{"formula": "substitutional Al on the Ta site in the TaC(001)/m-HfO2(001)/TaC(001) metal–insulator–metal stack", "case": "in the electrode's outer plane at interface 1, at a site bonded to 5 C + 1 O, 7.5×10¹³ per cm²", "xc": "GGA-PBEsol", "remark": "one site in one model; includes another atom's leaving its site", "Bader charge of the Al atom [e]": 2.27}
{"formula": "amorphous Co65Al35", "case": "melt-quenched, begun with parallel moments, atoms at rest, two spin channels in parallel", "xc": "r²SCAN + Kubo-Greenwood on PBEsol geometries", "remark": "the same calculation in PBEsol missed its lab check on glasses; spin mixing could raise it; one sample is partly crystalline; this functional tends to overestimate metals' moments; a learned potential made the glass", "residual resistivity [μΩ cm]": 94.2}
{"formula": "indium gallium zinc oxide", "sg": "P2/m", "case": "P substitutional on O, Ga and Zn ordered in rows, charge 0, spin 1/2, on the O site with 2 Ga and 2 Zn at a mean 2.03 Å, about Cs symmetry, nucleus: Ga with 3 O at 1.84 to 1.90 Å and 1 P at 2.21 Å, 2.21 Å from the atom with the most spin, mean of 2 alike", "xc": "r²SCAN on HSE06 geometries", "remark": "this charge is never the stable one; the isotropic part lacks core polarization; in a test radical the isotropic part was over 25% off the all-electron value", "isotropic ⁶⁹Ga hyperfine coupling a [MHz]": -70.6, "axial ⁶⁹Ga hyperfine coupling b (A∥ = a + 2b) [MHz]": -2.03}
{"formula": "gaseous Hf(NMe2)3(dmp)", "case": "dmp: 3-dimethylaminopropyl", "xc": "PBE0-D3(BJ)", "shortest Hf-N distance (centre to ligand) [Å]": 2.041, "longest Hf-N distance (centre to ligand) [Å]": 2.565, "Hf-C distance (centre to ligand) [Å]": 2.265, "intrinsic atomic orbital charge on the central Hf [e]": 1.34, "Bader charge on the central Hf [e]": 2.42}
{"formula": "subsurface C_i in IrSi(011) (Si termination)", "case": "axes b < a < c, 1.3 C atoms/nm², most stable site 2.15 to 4.3 Å deep", "xc": "BEEF-vdW on rescaled rev-vdW-DF2 geometries", "remark": "the same calculation in rev-vdW-DF2 missed its lab check on pure metals; a whole plane shifted sideways, so it may depend on the slab's size", "absorption energy (C taken from gaseous CH4 minus 2 H2, negative if exothermic) [eV]": 3.61, "energy relative to C on the surface [eV]": 0.80}
{"formula": "WC", "sg": "P-6m2", "case": "Cu migration by the vacancy mechanism, on W's site, paired with a vacancy of W", "xc": "optB86b-vdW on r²SCAN geometries", "remark": "not checked against measurements; activation energies built on it missed their lab check", "migration barrier (within the (001) plane) [eV]": 3.31, "upper bound on the migration barrier (in all three dimensions) [eV]": 4.21, "top of the highest hop in which the guest moves (above the lowest guest-vacancy pair) [eV]": 1.64}
{"formula": "gaseous (CF3CO)2O⁺", "case": "doublet, cation of: trifluoroacetic anhydride", "xc": "ωB97X-D3(BJ)", "zero-point energy [eV]": 1.429}
{"formula": "o-phase Hf0.5Zr0.5O2 MIM stack with TiN(111) as both electrodes", "case": "Zr atom (bonded to 5 O at 2.10 to 2.29 Å; 2.5 Å into the orthorhombic Hf0.5Zr0.5O2 from the electrode's outer plane that the polarization points towards) in a stack", "xc": "r²SCAN ΔSCF", "remark": "atoms' shifts narrowly missed their lab check; one small model of the interface; the stack's own moments are left out; a final state screened by an electron from the metal, up to 1 eV under the poorly screened one; the oxide's binding energies are probably too high", "difference of the Zr 3d binding energy from that of gaseous ZrF4 (the solid's counted from the Fermi level, and the gas's from the vacuum level) [eV]": -10.83}
{"formula": "Si vacancy near the pseudomorphic Si0.75Ge0.25/Si(001) interface", "case": "3.4 Å into the Si from interface 1, at a site bonded to 4 Si", "xc": "HSE06", "remark": "one site in one model; shallow levels aren't counted; a nearby site is lower; a lower state of another sort isn't counted", "stable charge with the Fermi level at the VBM of Si0.75Ge0.25 [e]": 0.00, "stable charge with the Fermi level at the CBM of Si0.75Ge0.25 [e]": -2}
{"formula": "amorphous In-Ga-Zn oxide (In:Ga:Zn = 2:1:1)", "case": "Zn atom (neighbours O at 1.84, 1.87 and 1.98 Å; nearest metal Zn at 2.87 Å; 2.41 Å from the defect) at an O vacancy (charge +2; the missing O was bonded to 2 In, 1 Ga and 1 Zn; nearest metals In at 2.1 Å, Zn at 2.4 Å, Ga at 2.4 Å, In at 2.7 Å and In at 3.5 Å)", "xc": "r²SCAN", "remark": "such values missed their lab check; a learned potential made the glass; the structure isn't a minimum in HSE06", "quadrupole coupling C_Q of ⁶⁷Zn [MHz]": 52.8, "field-gradient asymmetry η": 0.43}
{"formula": "a free-standing (001) film of 6 cation layers cut from polar orthorhombic (Pca21) ZrO2", "case": "polar axis c, 1×2 cell, with 2 × (OH⁻ added on the positive face and H⁺ added on the negative face), doped with 1 Ge for Zr per 53 Å² cell, dopants in the outermost cation layer at the polarization's negative face", "xc": "r²SCAN+rVV10", "remark": "not checked against measurements", "mean effective coordination number of Ge": 4.0, "mean bond length of Ge [Å]": 1.766, "mean Bader charge of Ge [e]": 2.43, "mean change in the bond vectors far from the dopants [Å]": 0.01}
{"formula": "gas-phase reaction Hf(CH3)2Cp2 + cyclo[NHSiH2NHSiH2] → Hf(NHSiH2NHSiH2CH3)(CH3)Cp2", "case": "second reactant: a molecular model of a silazane ring of two Si; surface modeled: silicon nitride", "xc": "transition-state theory with Eckart tunneling on PW6B95-D3(BJ)//ωB97X-D3(BJ)", "remark": "not checked against measurements; a structure keeps a stray imaginary mode", "log10 of the rate constant in cm³ molecule⁻¹ s⁻¹ (100 °C, high-pressure limit)": -22.6, "log10 of the rate constant in cm³ molecule⁻¹ s⁻¹ (200 °C, high-pressure limit)": -21.5, "log10 of the rate constant in cm³ molecule⁻¹ s⁻¹ (300 °C, high-pressure limit)": -20.7, "log10 of the rate constant in cm³ molecule⁻¹ s⁻¹ (400 °C, high-pressure limit)": -20.2}
{"formula": "surface reaction Ti(NH)F2* + H* ⟶ Ti(NH)F* + HF* on the N/Ti-terminated TiN(100) slab", "xc": "r²SCAN+rVV10//rev-vdW-DF2", "remark": "the same calculation in rev-vdW-DF2 missed its lab check; freeing the products takes more than this barrier; a reactant or product has no intact minimum", "activation barrier from the separately adsorbed reactants [eV]": 2.00}
{"formula": "gas-phase reaction NiCl2 + NH3 → NiCl(NH2) + HCl", "xc": "transition-state theory on PBE0-D3(BJ)", "remark": "not checked against measurements; the saddle lies below the separated products; the barrier from the reactants' complex may be much higher", "log10 of the rate per molecule in s⁻¹ under 100 Pa of the co-reactant (200 °C)": -3.0, "log10 of the rate per molecule in s⁻¹ under 100 Pa of the co-reactant (300 °C)": -1.7, "log10 of the rate per molecule in s⁻¹ under 100 Pa of the co-reactant (400 °C)": -0.7}
{"formula": "AlN(10-10), with one NH2 on each top Al and one H on each top N", "case": "reaction N-H* + N-AlMeCl* → (N)2AlCl* + CH4 (later ligand exchange; following N-H* + AlMe2Cl → N-AlMeCl* + CH4; the grafted Al is bonded to one N and one NH2 of the surface), 0.93 nm² cell", "xc": "rev-vdW-DF2//r²SCAN+rVV10", "remark": "r2SCAN+rVV10 missed its lab check on barriers; may be largely strain", "activation barrier [eV]": 1.59, "reverse barrier (from the adsorbed products) [eV]": 1.20}
{"formula": "β-gallia", "case": "Nb substitutional on Ga, octahedral Ga site, charge +2", "xc": "HSE06", "distance from Nb to O (the 5th to 6th nearest O) [Å]": 2.10, "stretching force constant between Nb and O (the 5th to 6th nearest O) [eV/Å²]": 2.4}
{"formula": "Cl loss from SiCl3I* to give SiCl2I* and Cl* on Si-terminated C49-TiSi2(021) (a axis shortest, b axis longest)", "xc": "rev-vdW-DF2", "Si-Cl distance in the transition state (breaking bond) [Å]": 2.27, "magnitude of the transition state's imaginary frequency (rigid slab) [cm-1]": 73, "net Bader charge on the adsorbate in the transition state [e]": -0.36, "zero-point correction to the forward barrier [eV]": -0.03}
{"formula": "amorphous In-Ga-Zn-O (In:Ga:Zn = 2:3:1)", "case": "Zn atom (bonded to 3 O; to 4 O without the defect; 2.47 Å from the defect) at an O vacancy holding two H (charge +2; as one H on metal and a hydroxyl; the missing O was bonded to 2 In, 1 Ga and 1 Zn; nearest metals Ga at 1.8 Å, In at 2.2 Å, Zn at 2.5 Å, In at 2.5 Å and In at 3.6 Å)", "xc": "LAK on r²SCAN geometries", "remark": "such values missed their lab check; a learned potential made the glass", "quadrupole coupling C_Q of ⁶⁷Zn [MHz]": 49.2}
{"formula": "PdCd", "sg": "P4/mmm", "case": "r2SCAN structure", "xc": "r²SCAN with spin–orbit coupling", "ballistic conductance per area (across the (001) plane) [×10¹⁵ S/m²]": 0.814, "ballistic conductance per area (across the (100) plane) [×10¹⁵ S/m²]": 0.604, "ballistic conductance per area (across the (110) plane) [×10¹⁵ S/m²]": 0.515, "ballistic conductance per area (across the (101) plane) [×10¹⁵ S/m²]": 0.633, "ballistic conductance per area (across the (111) plane) [×10¹⁵ S/m²]": 0.611}
{"formula": "an isolated pair of neutral Ne and I atoms", "case": "lowest electronic state found, relative to the separate atoms", "xc": "scalar-relativistic r²SCAN", "remark": "not checked against measurements", "interaction energy (0.2 Å apart) [eV]": 9509.9, "interaction energy (0.25 Å apart) [eV]": 5859.6, "interaction energy (0.3 Å apart) [eV]": 3885.1, "interaction energy (0.35 Å apart) [eV]": 2712.7, "interaction energy (0.4 Å apart) [eV]": 1937.1, "interaction energy (0.45 Å apart) [eV]": 1399.6}
{"formula": "amorphous Ta2O5 with 4.7 OH/nm²", "case": "H2 adsorbed on a full inhibitor layer of aniline (bound by aniline + OH* → C6H6N* + H2O; 3.9 per nm²), 1.27 nm² cell, gas at 10 Pa", "xc": "transition-state theory on r²SCAN+rVV10", "remark": "this method missed its lab check on layers' densities and losses; one patch of a glass that a learned potential made; the slab has a lower form", "log10 of the equilibrium fractional coverage by the intact molecule, ignoring reactions (250 °C)": -9.0}
{"formula": "amorphous In-Ga-Zn-O (In:Ga:Zn = 10:1:1)", "case": "In atom (bonded to 5 O; 2.64 Å from the defect) at interstitial H (charge +1; as a hydroxyl; nearest metals In at 2.6 Å, In at 2.7 Å, In at 2.8 Å, Ga at 3.0 Å and In at 3.2 Å)", "xc": "HSE06 on r²SCAN geometries", "remark": "such values missed their lab check, which had only other elements; a learned potential made the glass", "quadrupole coupling C_Q of ¹¹⁵In [MHz]": 241}
{"formula": "α-quartz silicon(IV) oxide", "sg": "P3_221", "case": "interstitial B, with the pure elements as reservoirs", "xc": "rev-vdW-DF2 with HSE06 band edges", "remark": "a lower state may be missing; not checked against measurements", "formation energy with Fermi level in mid gap [eV]": 3.32, "most stable charge with Fermi level in mid gap [e]": 1}
{"formula": "pristine W(110)", "case": "ordered monolayer of the thiol C12H10S (R-SH → RS* + ½ H2, R = biphenyl-4-yl), 4.04 molecules per nm², 2 per cell", "xc": "optB88-vdW on rev-vdW-DF2 geometries", "remark": "this kind of calculation missed its lab check; such changes were mostly too negative; noisy by about 0.05 eV", "change in work function on coating [eV]": -1.62}
{"formula": "bare Cu(111)", "case": "reaction HfCl4 → HfCl3* + Cl* at a full inhibitor layer of diethyl sulfide (bound by Et2S → C4H9S* + ½ H2; 2.7 per nm²), 1.48 nm² cell, gas at 10 Pa", "xc": "transition-state theory on optB88-vdW//r²SCAN+rVV10", "remark": "not checked against measurements; a higher saddle may lie on the way; the inhibitors move aside, over an unknown barrier; the product can fall back, so it assumes a further step that takes 1 s; with estimated vibrations", "log10 of the net rate per site in s⁻¹, ignoring competing reactions (150 °C)": -6.7, "log10 of the net rate per site in s⁻¹, ignoring competing reactions (250 °C)": -7.8, "log10 of the net rate per site in s⁻¹, ignoring competing reactions (350 °C)": -8.5}
{"formula": "diamond cubic elemental silicon", "sg": "Fd-3m", "case": "substitutional N complexed with substitutional C, in its lowest form at each charge", "xc": "HSE06", "relaxation volume (charge -1, Fermi level at the valence band top) [Å³]": -37.9, "relaxation volume (charge -1, Fermi level at the conduction band bottom) [Å³]": -35.0, "slope of the formation energy with tensile biaxial strain in the (001) plane (charge -1, Fermi level at the valence band top) [meV/%]": 292, "slope of the formation energy with tensile strain under uniaxial stress along [110] (charge -1, Fermi level at the valence band top, minimum over orientations) [meV/%]": 32, "slope of the formation energy with tensile strain under uniaxial stress along [110] (charge -1, Fermi level at the valence band top, maximum over orientations) [meV/%]": 241}
{"formula": "interstitial O solute atom at the Σ27 asymmetric grain boundary of bcc Mo, (1 -4 1)/(-11 -4 5), 35.4°", "case": "site ranked 27 of 87 from the most stable by a learned potential, 0.79 solute atoms per nm²", "xc": "LAK + Landauer transport", "remark": "the same calculation in r2SCAN missed its lab check on pure metals' clean boundaries", "specific resistance added to the clean boundary's [fΩ m²]": 0.074, "specific resistance [fΩ m²]": 1.07, "mean electron reflection probability (incident from the (1 -4 1) grain) [%]": 56.1, "mean electron reflection probability (incident from the (-11 -4 5) grain) [%]": 55.3, "Landauer conductance per area [×10¹⁵ S/m²]": 0.5206}
{"formula": "F⁻ attack on a SiHF2-GeH3 cluster representing SiGe with Si–Ge bond rupture in aqueous medium", "case": "3 further explicit waters, etchant at 1 mol/L, associative path", "xc": "DLPNO-CCSD(T)/CBS//B3LYP-D4 plus ωB97M-V/SMD solvation", "remark": "this method missed its lab check; in ωB97M-V/SMD it lies below a neighboring minimum, so is no barrier from that side", "Gibbs energy of the second transition state relative to the separated reactants (Si-O forms, 25 °C) [kJ/mol]": 26.2, "Gibbs energy of the fourth transition state relative to the separated reactants (2 H transfers, 25 °C) [kJ/mol]": 15.2}
{"formula": "the reaction CHNH* → CNH* + H* on Al-terminated γ-TiAl(110)", "xc": "r²SCAN+rVV10//rev-vdW-DF2", "remark": "not checked against measurements; the slab's lower magnetic state isn't used", "reaction energy (each species adsorbed separately) [eV]": -0.39}
{"formula": "Rh(111) with 4.0 Cl/nm² on the terrace", "case": "etch step *RhCl + *Cl → RhCl2(g) (the Rh is an adatom, and takes Cl from the terrace), 0.99 nm² cell", "xc": "RPBE//r²SCAN+rVV10", "remark": "not checked against measurements; its electronic state is in doubt; r2SCAN+rVV10's magnetism here may be an artefact; the open-shell product is less sure", "reaction energy (to the separated products) [eV]": 2.10, "desorption energy of the gaseous product [eV]": 2.40, "desorption energy of the gaseous product (from its lowest adsorbed form found) [eV]": 2.64}
{"formula": "surface-bound CH3Br on silicon-terminated NbSi2(10-12)", "xc": "rev-vdW-DF2", "remark": "this method missed its lab check on binding energies", "harmonic free energy of adsorption at 10 Pa (200 °C) [eV]": 0.61, "harmonic free energy of adsorption at 10 Pa (300 °C) [eV]": 0.82, "harmonic free energy of adsorption at 10 Pa (400 °C) [eV]": 1.04}
{"formula": "reaction of adsorbed CoCl with adsorbed H to give adsorbed Co and adsorbed HCl on the Co/Si-terminated (100) surface of CoSi", "xc": "harmonic transition-state theory on r²SCAN+rVV10//rev-vdW-DF2", "remark": "the same calculation in rev-vdW-DF2 missed its lab check on barriers; the energy of spin polarization is rev-vdW-DF2's; the saddle is mainly another motion than the bond's breaking; the slab's lower magnetic state isn't used", "log10 of the forward rate constant in s⁻¹ (200 °C, per site at unit coverages)": -6.8, "log10 of the forward rate constant in s⁻¹ (300 °C, per site at unit coverages)": -3.1, "log10 of the forward rate constant in s⁻¹ (400 °C, per site at unit coverages)": -0.4, "log10 of the backward rate constant in s⁻¹ (300 °C, per site at unit coverages)": 12.5}